Computed values

With hybrid DFT (HSE06), we obtain for an interstitial boron atom (B_i) in 2H-molybdenum(IV) sulfide (space group P63/mmc) (remark: a lower state may be missing; this method missed its lab check) a (+/-) thermodynamic transition level below the conduction band edge of 0.82 eV.